Simulation summary

At the WC level, Al1 Fe2 Zr2 (Immm) shows a DOS within ~0.2 eV of E_F of 0.751 states/eV per atom.

At the r2SCAN+SOC level, Ga1 Si1 Zn4 (Pmmm) shows a DOS within ~0.2 eV of E_F of 0.295 states/eV per atom.

According to SCAN+rVV10, Mo1 Ti1 (Cmmm) has a DOS within ~0.2 eV of E_F of 1.107 states/eV per atom and an average electron speed at the Fermi level of 4.632 10⁵ m/s.

According to OFR2, TiSi (P4/mmm) (on the lattice of TiAl) has a DOS within ~0.2 eV of E_F of 0.557 states/eV per atom.

At the GGA-PBEsol level, In1 O4 W1 (Cmmm) shows a DOS within ~0.2 eV of E_F of 0.216 states/eV per atom, a Hill-averaged shear modulus G_H of 79.39 GPa, a modulus of elasticity (Hill average) of 210.3 GPa, a Poisson's ratio ν_H in the Hill approximation of 0.325, a longitudinal wave velocity of the polycrystalline aggregate of 6.069 km/s and a transverse acoustic velocity v_T in polycrystalline form of 3.093 km/s.

At the r2SCAN+SOC level, RhPt5 (C2/m) shows a DOS within ~0.2 eV of E_F of 1.685 states/eV per atom.

According to mBEEF, Fe2 Ni1 Ta1 (P4/mmm) (P = 2.5 GPa) has a DOS within ~0.2 eV of E_F of 0.539 states/eV per atom, an average electron speed at the Fermi level of 3.777 10⁵ m/s, a spin polarization near E_F of -74.57 % and a largest single-site spin moment (m_max) of 1.850 μB.

At the r2SCAN meta-GGA level, Au2 In1 Sb1 (R-3m) (+1.6% [1-100] uniaxial strain) shows a DOS within ~0.2 eV of E_F of 0.434 states/eV per atom, an average electron speed at the Fermi level of 11.09 10⁵ m/s, a strain energy of 0.462 meV atom⁻¹ and a uniaxial stress (+ tensile, − compressive) of 0.387 GPa.